Q: What does HSE06@PBE give for the (010) face of AlNbO4 (aluminium niobate) (Cmmm) (thickness t = 12.9 Å)?
A: The electron affinity χ is 4.67 eV.

Task: estimate the HSE06@PBE result for the (110) surface of RbNaClI (P4mm) (12.9 Å film).
Answer: electron affinity χ 1.65 eV

Q: What does DFT-PBEsol give for the (11-20) surface of AgScS2 (R3m) (7.5 Å film)?
A: The electron affinity χ is 4.08 eV.

Task: estimate the DFT-PBE result for the (110) face of CdCa3O4 (P4/mmm) (thickness t = 4.8 Å).
Answer: electron affinity χ 1.61 eV

Q: What does DFT (LDA) give for a sheet of Ge4S2SeTe (Cm) (1 layer) (remark: doubtful)?
A: The electron affinity χ is 4.06 eV.

Task: estimate the PBEsol+D3(BJ) result for a sheet of Sb2Te3 (R-3m) (2 layers).
Answer: electron affinity χ 4.35 eV

Q: What does DFT-HSE06 give for the (010) face of alpha-cesium fluorosulfite (thickness t = 12.6 Å)?
A: The electron affinity χ is 1.63 eV.

Task: estimate the DFT-r2SCAN result for the (001) surface of InCl (Cmcm) (11.2 Å film).
Answer: electron affinity χ 3.22 eV